First-principles data

Formula  Symmetry  System  Theory  Remark  Result
Bi2Se2Te  R3m  sheet, 2 layers  r2SCAN+rVV10  doubtful  VBM depth below vacuum 5.14 eV
Ta2NbW5  Pmm2  neutral W antisite on the Nb site (W_Nb), 32-atom cell  r2SCAN+SOC  -  average DOS within approximately ±0.4 eV of the Fermi level 0.723 states/eV per atom
LaCrF6  Fm-3m  neutral Cr antisite on the La site (Cr_La), 32-atom cell  PBEsol  -  total magnetic moment per cell 15 μB; maximum site-projected spin moment 2.641 μB
BaCaSnSb2  C2  -  v2-sregTM  -  calculated VBM–CBM gap 0.00 eV
Ca4Zn2Al  R-3m  Si substituting for Al, 1 in 4  r2SCAN  -  average DOS within approximately ±0.4 eV of the Fermi level 0.647 states/eV per atom
Sr2Zn3Ga4Ge  P-4m2  neutral Ge antisite on the Zn site (Ge_Zn) (4-fold site), 30-atom cell, from the pure elements  PET-MAD-S 1.6 (machine-learned potential)  -  defect formation enthalpy ΔHf 0.09 eV
CrRu5(010) surface  Cm  5.3 Å film  PBEsol  -  E_vac − EF 4.60 eV
Ni5Ru3Si12  C222  -  r2SCAN  -  ρ 5.899 g cm⁻³; nearest-neighbor distance averaged over all atoms 2.315 Å; unit cell dimension a 7.711 Å; lattice parameter b 7.874 Å; c-axis lattice parameter 8.657 Å; average bond length from Ru to its 6 closest atoms 2.427 Å